{"formula": "OH-terminated α-cristobalite SiO2(101) with 4.9 single Si-OH groups per nm²", "case": "band of the O-H stretch of weakly hydrogen-bonded OH bonded to Si (one mode per cell) at the reacting site before the step O-SiMe3* + SiH2Cl2 → O-SiH2Cl* + SiMe3Cl (earlier: SiMe3(NMe2) binds at O-H and loses NMe2 as HNMe2), 1.6 nm² cell", "xc": "r²SCAN+rVV10", "remark": "such values missed their lab check in r2SCAN+rVV10", "harm. freq. [cm-1]": 3695, "harmonic wavenumber with deuterium substituted for hydrogen [cm-1]": 2691}